Simulation summary

Formula	Space group	Case	Functional	Remark	Substitution energy E$_{sub}$ [eV]
Ni3S4	I41/amd	Co substituting for Ni (6-fold site), 1 in 12	PBEsol	-	-0.48
MnNi3Al2	P4/mmm	Fe substituting for Ni (next to 8 Al), 1 in 12	PBEsol	-	0.63
niobium chromium phosphide NbCrP	Pnma, No. 62	Mn substitutional on Cr (MnCr), 1/8 substitution	MACE-MPA-0 (machine-learned potential)	-	-0.44
W3MoSe4Te4	Pm	As substituting for Te (site 3 of 4), 1 in 8	optB88-vdW	-	0.50
tungsten hafnium oxide WHfO$_{4}$	Pmmm, No. 47	Nb substitutional on Hf (NbHf) (site 2 of 2), 1/6 substitution	PET-OMAD-S (machine-learned potential)	doubtful: the cells may differ in a second way, such as a distortion that only some of them made, so their differences needn't come from the stated change	2.20
MoWSeTe$_{3}$	P3m1, No. 156	Cl substitutional on Se (ClSe), 1/4 substitution	rev-vdW-DF2	-	0.57
Ga3AlAs4	Pmm2	Ge substituting for Ga (site 2 of 2), 1 in 12	LDA	-	1.47
defect chalcopyrite zinc thiogallate	I-4, No. 82	Cd substitutional on Zn (CdZn), 1/5 substitution	r2SCAN	-	0.42